DFT results

PdCo3Rh6Mg4 [P63/mmc] by DFT (PBE) => lattice constant a 8.244 Å, lattice constant c 7.447 Å
ordered Ga0.6Al0.4As0.4Sb0.6 [Cm] by r2SCAN+rVV10 => calculated smallest direct gap 0.738 eV
MgSiN2 (magnesium silicon nitride) [P3m1] by RPBE => lowest optical phonon at the zone centre (negative if imaginary) 208.4 cm⁻¹, mean electronic relative permittivity 4.782, long-wavelength refractive index (mean over directions) 2.187
K2NaGaAs2 [Ibam], -3% biaxial strain in the (001) plane by PET-OMat-S (machine-learned potential) => energy relative to the unstrained cell 7.346 meV/atom, mean in-plane stress, positive in tension -1.502 GPa
CoFe3Te4 [P-4m2], under biaxial strain of -3% in the (001) plane by rev-vdW-DF2 => lattice constant a 3.571 Å, lattice constant c 12.96 Å, density 7.402 g/cm³, mean distance to the nearest neighbour 2.528 Å, shortest distance from Te to its first shell of neighbours 2.506 Å, longest distance from Te to its first shell of neighbours 2.576 Å
AuRbTe2 [P63/mmc] by DFT (PBE) (remark: doubtful: it includes the strain energy of another functional's geometry) => formation energy -0.25 eV per atom
AlCo [Pm-3m], on the lattice of SiCo by DFT (PBEsol) (remark: without LO-TO splitting) => highest zone-center phonon frequency 388 cm⁻¹
Hf2BiKO6 [Pmm2] by DFT (PBEsol) => longest distance from K to its first shell of neighbours 3.548 Å